Calculated properties

- Li3PSe2S2 in Fmm2: PBE+D4 ΔH_f -0.86 eV/atom
- bcc In(111) slab, 8.8 Å thick: PBE work function Φ 3.83 eV; vs experimental value: In (I4/mmm): work function = 4.02 eV